| Formula | Space group | Case | Method | Remark | Result |
|---|---|---|---|---|---|
| Sr3Re2FeO9 | P63mc | - | r²SCAN | - | largest on-site spin moment 3.850 Bohr magnetons |
| P3Zn4 | R-3m, rhombohedral | - | LDA | - | lowest optical phonon frequency at Γ (imaginary shown as negative) 35.67 cm-1 |
| FeH2O2 | - | two-dimensional (2D) nanosheet, ε_biax = +0.5% in plane | r²SCAN+rVV10 | - | ionization potential 1.31 eV |
| marcasite iron ditelluride | - | -1% axial strain in the [010] direction | PBEsol | - | mean density of states in a window of roughly ±0.2 eV centred on EF 0.110 states/eV per atom; strain-induced change in total energy 1.642 meV atom⁻¹; uniaxial normal stress (compression negative) -2.498 GPa |
| B4CoFePd2 | Pm, monoclinic | - | LDA | - | V/N 8.7 Å^3/atom |
| ordered Hf0.75Zr0.25O2 | P-42m, tetragonal | (001)-plane biaxial strain: -2.25% | r²SCAN+SOC | - | calculated electronic band gap 5.14 eV |
| Cs2Ba2Cl3Br3 | Pmm2 | - | PET-MAD-S 1.6+D3(BJ) (machine-learned potential) | without LO-TO splitting | highest optical phonon frequency at Γ 234 cm-1 |
| C3Hf4N | R-3m, rhombohedral | (11-20)-plane biaxial strain: +2.4% | PBEsol | - | unit-cell edge length a 3.292 Å; lattice constant c 32.44 Å; calculated density 12.73 g/cc; average distance from each atom to its closest neighbor 2.283 Å; shortest bond length from C to its first coordination sphere 2.261 Å; longest C bond length in the first coordination shell 2.387 Å |
| ordered Hf0.5Zr0.5O2 | Cmmm, orthorhombic | uniaxially strained by +1.6% along [001], zero transverse strain | GLLB-SC | - | calculated electronic band gap 6.73 eV |
| O2PbZn | P4mm, tetragonal | pressurized to 3 GPa | PBEsol | - | unit-cell edge length a 3.958 Å; lattice constant c 3.756 Å; calculated density 8.595 g/cc; average distance from each atom to its closest neighbor 2.092 Å |
| MgGePb2N4 | Ama2 | - | r²SCAN | - | mean density of states in a window of roughly ±0.4 eV centred on EF 0.249 states/eV per atom |
| hcp Mn | P63/mmc | at 6 GPa | LDA | - | mean density of states in a window of roughly ±0.2 eV centred on EF 1.281 states/eV per atom |
| ordered InP0.25As0.75 | Fmm2, orthorhombic | - | optB88-vdW | doubtful: it includes the strain energy of another functional's geometry | energy relative to the Pmm2 ordering -0.512 meV atom⁻¹ |
| AsIn3P2 | P3m1, trigonal | - | PBE | - | elastic tensor component C44 25.28 GPa; Poisson's ratio νH in the Hill approximation 0.279; empirical-model Hv 4.318 GPa; speed of sound (longitudinal, polycrystalline) 4.383 km/s; transverse sound velocity vt of the polycrystalline aggregate 2.428 km/s; Debye temperature derived from elastic moduli 266.9 K |
| CHf2N2V | Imm2, orthorhombic | (010)-plane biaxial strain: -4.5% | PBEsol | not the ground state; doubtful | V/N 10.0 Å^3/atom |
| Au2Br5ClCs2 | Fmm2, orthorhombic | - | PBEsol | - | calculated electronic band gap 0.77 eV |